DFT results

| compound | symmetry | functional | remark | result | expt. |
|---|---|---|---|---|---|
| chalcopyrite LiInSe2 | I-42d | hybrid DFT (HSE06) | - | high-frequency relative permittivity 5.23; refractive index (RI) 2.29; birefringence magnitude 0.066; reflectivity below the band gap 0.153; α_el 14.4 Å³ per formula unit | LiInSe2 (Pna21): refractive index = 2.2988 (single crystal, at 2000 nm, greatest principal value, as-grown crystal, n_Z) |
| RbSc(SO4)2 | P-3m1 | DFT (r2SCAN) | has imaginary modes | high-frequency relative permittivity 2.49; refractive index (RI) 1.58; birefringence magnitude 0.044; reflectivity below the band gap 0.050; α_el 15.2 Å³ per formula unit; highest polar longitudinal optical phonon frequency 1297 cm^-1 | RbSc(SO4)2 (phase not stated): refractive index = 1.548 (single crystal, at 589 nm, least principal value) |
| Sr2V2O7 | C2/m | DFT (r2SCAN) | - | high-frequency relative permittivity 3.28; lattice contribution to the permittivity ε_latt 5.06; refractive index (RI) 1.81; birefringence magnitude 0.062; reflectivity below the band gap 0.083; α_el 18.6 Å³ per formula unit | - |
| LiZn(CO3)(OH) | Pmn21 | hybrid DFT (HSE06) | - | high-frequency relative permittivity 2.42; refractive index (RI) 1.56; birefringence magnitude 0.148; reflectivity below the band gap 0.047; α_el 6.40 Å³ per formula unit | - |